Calculated properties

crystal & symmetry & system & method & remark & energy of substitution [eV] \\
\hline
monoclinic Cd1 Hg1 S1 Se1 & No. 8 & Br_S (site 1 of 4), 1 in 8 & PBEsol & - & -0.02 \\
hexagonal Ba3 In5 & No. 194 & Pb_In (3-fold site), 1 in 20 & MACE-MPA-0 (machine-learned potential) & - & -0.15 \\
L12 Pd₃Sn & No. 221 & Ca_Sn, 1 in 8 & PBEsol & - & 0.28 \\
RaHN & I4mm & C substituting for N, 1 in 8 & r2SCAN & - & 3.33 \\
orthorhombic Au1 Ca2 Ga4 Pd3 & No. 21 & Sn_Ga (site 2 of 3), 1 in 12 & PET-MAD-S 1.6 (machine-learned potential) & doubtful: it relaxed to a cell whose proportions differ from the given one's by over 8% & 0.18 \\
VMnRuZn & F-43m & Mo substituting for Ru, 1 in 8 & SevenNet-0 (machine-learned potential) & - & 0.66 \\
hexagonal Cu1 Lu1 Si1 & No. 194 & Ca_Lu, 1 in 8 & SOGGA & doubtful: it includes the strain energy of another functional's geometry & 0.92 \\
tetragonal Co3 Si1 & No. 140 & Zn_Si, 1 in 8 & r2SCAN & doubtful & 0.88 \\
ZnBF5 & C2/c & Bi substituting for Zn, 1 in 4 & HSE06 & - & 2.24 \\
chalcopyrite cadmium germanium arsenide & No. 122 & Sb_Ge, 1 in 10 & r2SCAN & - & 1.14 \\
cubic Fe13 Ge3 & No. 221 & Bi_Ge, 1 in 6 & r2SCAN+rVV10 & - & 2.36 \\
tetragonal Ba2 Mg4 Sb1 Sn3 & No. 115 & Bi_Sb, 1 in 4 & r2SCAN & - & 0.24 \\
InGa2Al3Sb6 & Cm & Hg substituting for Ga (site 2 of 2), 1 in 6 & mBEEF & doubtful: it includes the strain energy of another functional's geometry & 0.73 \\
orthorhombic In2 S4 Sc1 & No. 74 & Sn_In (4-fold site), 1 in 8 & r2SCAN & - & 0.51 \\
cubic In1 Li1 Pd1 Zr1 & No. 216 & Cd_In, 1 in 8 & HSE06 & doubtful: it includes the strain energy of another functional's geometry & 1.36 \\
trigonal C4 Hf1 Si2 W1 & No. 156 & In_Si (site 1 of 2), 1 in 8 & optB88-vdW & doubtful: it includes the strain energy of another functional's geometry & 2.67 \\